{"compound": "a-InGaZnO (In:Ga:Zn = 3:2:1)", "system": "O atom (bonded to 1 In and 2 Ga; to 2 In and 2 Ga without the defect; 2.29 Å from the defect) at an O vacancy (charge 0; the missing O was bonded to 1 In and 2 Ga; nearest metals Ga at 1.5 Å, In at 1.9 Å, Ga at 2.2 Å, Ga at 3.4 Å and Ga at 3.5 Å)", "method": "HSE06 on r²SCAN geometries", "remark": "such values missed their lab check; a learned potential made the glass", "C_Q (e²qQ/h) of ¹⁷O [MHz]": 5.78}
{"compound": "the gas-phase addition OsO4 + BCl3 → OsO3(BCl2O)Cl", "method": "ωB97M-V//ωB97X-D3(BJ)", "remark": "not checked against measurements; DFT didn't confirm the whole path", "H(TS) − ΣH(isolated starting reactants) at 298 K for step 1 of 2 on the singlet path [kJ/mol]": 24.7}
{"compound": "amorphous In-Ga-Zn oxide (In:Ga:Zn = 1:3:6)", "system": "O atom (bonded to 1 Ga and 3 Zn; 3.70 Å from the defect) at interstitial H (charge +1; as a hydroxyl; nearest metals Zn at 2.4 Å, Zn at 2.4 Å, Zn at 2.5 Å, Ga at 2.6 Å and Zn at 2.6 Å)", "method": "LAK on r²SCAN geometries", "remark": "such values missed their lab check; a learned potential made the glass", "C_Q (e²qQ/h) of ¹⁷O [MHz]": -4.18}
{"compound": "bare (111) slab of bixbyite-phase In₂O₃", "system": "Cl atom (bonded to Mo) of intact adsorbed MoO2Cl2, coverage 0.56 per nm²", "method": "r²SCAN ΔSCF on r²SCAN+rVV10 geometries", "remark": "not checked against measurements; at best metastable, as a reacted form is lower", "Cl 2p3/2 BE shift, initial-state part (reference: Cl bonded to Mo in gas-phase MoO₂Cl₂) [eV]": -0.95}
{"compound": "zinc-blende GaAs", "system": "H in an interstitial position next to Se substituting for As, in its lowest form at each charge", "method": "HSE06", "remark": "the pair may not be bound", "lowest of the three principal elastic dipole components, charge +2, Fermi level pinned to the VBM (positive = lattice dilation) [eV]": 6.6, "middle of the three eigenvalues of the elastic dipole P, charge state q = +2, Fermi level pinned at the VBM, P > 0 for expansion [eV]": 7.2, "most positive principal value of the elastic dipole tensor for charge state +2, Fermi level pinned at the VBM (positive for an expansive defect) [eV]": 10.9}
{"compound": "β-Si3N4(0001) with 6.0 NH2 and 6.0 NH per nm²", "system": "band of the antisymmetric Si-Cl stretch of Cl bonded to Si (one mode per cell) at the reacting site after the step N-H* + SiHCl3 → N-SiHCl2* + HCl, 1.5 nm² cell", "method": "PBEsol", "remark": "not checked against measurements; the product may have lower forms; less sure, as it couples to atoms that were held", "IR intensity per cell with the field normal to the surface [km/mol]": 20}
{"compound": "gas-phase reaction Hf(N(CH3)2)3Cp + cyclo[CH2SiH2CH2SiH2] → Hf(CH2SiH2CH2SiH2(cyclo[CHCHCHCHCH]))(N(CH3)2)3", "system": "second reactant: a molecular model of a carbosilane ring of two Si; surface modeled: a low-k organosilicate", "method": "ωB97X-D3(BJ)", "Hf–C distance in the product (broken bond) [Å]": 5.39, "MBO of the broken Hf–C bond in the product": 0.00, "Hf–C internuclear separation for the product's new bond [Å]": 2.26, "BO_Mayer(Hf–C) of the new bond in the product": 0.93, "Si–C internuclear separation for the product's new bond [Å]": 1.91, "BO_Mayer(Si–C) of the new bond in the product": 0.90}
{"compound": "aqueous reaction in which a water molecule, assisted by NH₃, cleaves the Si-H bond of SiH₃-H", "system": "3 further explicit waters, etchant at 1 mol/L, associative path", "method": "DLPNO-CCSD(T)/CBS//B3LYP-D4 plus ωB97M-V/SMD solvation", "remark": "this method missed its lab check; the change with temperature is unreliable; rough, as its top isn't a saddle", "log10 of the pseudo-first-order Eyring rate constant per bond in s⁻¹ at 80 °C and 1 mol/L etchant": -4.6}
{"compound": "wurtzite AlN(0001) film sandwiched between two Pt(111) electrodes under short-circuit boundary conditions", "system": "8 cation planes thick, fcc Pt strained to fit the film, single domain, with 1/3 F added for each outermost cation at its top interface, polarized away from the top interface", "method": "LDA on r²SCAN+rVV10 geometries", "remark": "the same calculation in HSE06 missed its lab check; an interface reacted", "Φ_n (P pointing away from the interface) [eV]": 2.69, "electron barrier Φ_e at the interface with positive bound polarization charge [eV]": 3.10, "hole Schottky barrier height with polarization pointing away from the interface [eV]": 1.65, "hole injection barrier at the electrode to which the polarization points [eV]": 1.24}
{"compound": "c-Ge (Fd-3m) at a substitutional Mg doping level of 6.8×10²⁰ cm⁻³ (atomic fraction 1.56%)", "system": "periodic array of neutral dopants, at the undoped r2SCAN lattice, no spin-orbit coupling, conduction band edge taken at L", "method": "r2SCAN", "remark": "the same calculation in HSE06 missed its lab check; the band is ill-defined at some k-points; the mass is rough, as the band is strongly mixed", "hole conductivity effective mass [m0]": 0.360, "ω_p (unscreened) [eV]": 2.29}
{"compound": "gas-phase ion-pair formation e⁻ + Ga(OH)(Me-amd)2 → Ga(Me-amd)2⁺ + OH⁻ + e⁻", "system": "Me-amd: N,N'-dimethylacetamidinato", "method": "PBE0-D3(BJ)//ωB97X-D3(BJ)", "remark": "not checked against measurements", "minimum energy thermochemically required for the reaction at 0 K [eV]": 7.02}
{"compound": "the reaction MoO2Br2* → MoO2Br* + Br* on Mo(321) precovered with 16.2 B per nm²", "system": "1.11 nm² cell", "method": "rev-vdW-DF2", "remark": "this method missed its lab check on clean surfaces' barriers; it may split as it lands; the search may have missed a lower arrangement of the layer", "forward barrier E_a,fwd, referenced to the adsorbed reactant [eV]": 0.31}
{"compound": "Al₃Hf", "space_group": "I4/mmm", "system": "isolated 0.66 nm thick (001) slab, D022 structure, 3 atomic layers, both faces Al-terminated, 300 K, current along [010], by projection on atomic spheres", "method": "r2SCAN", "fraction of the ballistic conductance carried by layer 1 from the top (Al) [%]": 24.8, "relative contribution of atomic layer 2 from the top (aluminum and hafnium) to the ballistic conductance [%]": 50.3}
{"compound": "unsupported 6-cation-layer Hf₀.₅Zr₀.₅O₂ (001) slab cleaved from the tetragonal P42/nmc phase", "system": "indexed on a 3.6 × 3.6 × 5.2 Å cell, Hf and Zr in alternate planes, at +1.5% biaxial strain, bare", "method": "LDA on r²SCAN+rVV10 geometries", "remark": "not checked against measurements", "total energy of the uncleaved crystal at matching strain relative to that of undeformed monoclinic bulk (space group P21/c) [meV per cation]": 142.4}
{"compound": "uncovered (111) face of copper", "system": "N atom (bonded to 2 C and Zr; N-C 1.45 Å, N-Zr 2.06 Å) of intact adsorbed Zr(NEtMe)4, coverage 0.67 per nm²", "method": "r²SCAN on r²SCAN+rVV10 geometries", "N Bader charge (ground state) [e]": -1.28, "atoms-in-molecules (AIM) charge on N with the core vacancy present and its charge counted [e]": -1.21, "Bader electrons gained by the adsorbate upon core-hole creation (overestimates the charge transfer)": 0.48}
{"compound": "gas-phase abstraction from RhH(PF₃)₄ by atomic oxygen to form Rh(PF₃)₄ and OH", "method": "ωB97X-D3(BJ)", "reaction entropy ΔS_r (298 K, 1 bar) [J/(mol K)]": 41.6, "zero-point energy difference (products minus reactants) [kJ/mol]": -0.6}